PBEsol gives the (100) surface of Co2ZrSi2 (I4/mmm) (5.6 Å film) a nearest-neighbor distance averaged over all atoms of 2.322 Å, a separation of the film's two opposite outermost atomic planes of 3.990 Å and a min. internuclear distance of 2.170 Å.

PBEsol predicts that a (110) film of PtNi2 (about 8 Å thick ({100} on the underlying cubic axes), with Pd for the outermost Pt) has a nearest-neighbor distance averaged over all atoms of 2.411 Å, a thickness d from the bottommost to the topmost atom of 5.729 Å and a minimum distance d_min from a substitution site to any atom in the rest of the slab of 2.638 Å.